DFT results

Task: estimate the HSE06 hybrid DFT result for SbGaO2Se in No. 99 (-0.75% equibiaxial strain in (001)).
Answer: computed bandgap energy 1.72 eV

Q: What does HSE06 hybrid DFT give for Li2AgSb (lithium silver antimonide) in No. 38?
A: The computed bandgap energy is 0.00 eV.

Experiment gives unstrained SnO2 (P42/mnm) a band gap of 3.54 eV.
Q: What does HSE06@PBE give for SnO2 in Fd-3m (+3% shear strain between [110] and [001])?
A: The computed bandgap energy is 3.56 eV.

Q: What does DFT-LDA give for C26H12Br4GaS14 in No. 11 (+1.6% equibiaxial strain in (001))?
A: The computed bandgap energy is 0.00 eV.

Task: estimate the rVV10 result for ZrTaAl intermetallic in No. 194.
Answer: computed bandgap energy 0.00 eV

Task: estimate the HSE06 hybrid DFT result for Cs3RhH6 (cesium rhodium hydride) in No. 225.
Answer: computed bandgap energy 4.30 eV

As measured, unstrained Ti0.625Mo0.375 (alloy, bcc, Im-3m) has a band gap of 0 eV (a metal, no gap).
Q: What does DFT-LDA give for Ti5Mo3 in P4/mmm (-2.25% uniaxial strain along [001])?
A: The computed bandgap energy is 0.00 eV.

Q: What does HSE06 hybrid DFT give for RbLaSe2 in R-3m?
A: The computed bandgap energy is 3.07 eV.

Q: What does DD-r2SCANH give for SrCaY4O8 (strontium calcium yttrium oxide) in No. 38?
A: The computed bandgap energy is 5.72 eV.

Q: What does M05-2X give for Sr4Cu4AsPBi2 in No. 187?
A: The computed bandgap energy is 2.53 eV.

Task: estimate the BLYP result for Ba2CdO3 (barium cadmium oxide) in No. 62.
Answer: computed bandgap energy 1.81 eV

Q: What does r2SCAN meta-GGA give for YAu intermetallic in No. 63?
A: The computed bandgap energy is 0.00 eV.